Within CCSD(T)//ωB97X-D3(BJ), the reaction SeOCl2(g) + e⁻ → SeOCl⁺(g) + Cl⁻(g) + e⁻ (remark: not checked against measurements) is found to have a minimum energy thermochemically required for the reaction at 0 K of 8.08 eV. the gas-phase dissociative electron attachment e⁻ + InMeF2 → InMeF⁻ + F was studied in PBE0-D3(BJ)//ωB97X-D3(BJ) (remark: not checked against measurements), where its minimum energy thermochemically required for the reaction at 0 K equals 2.80 eV.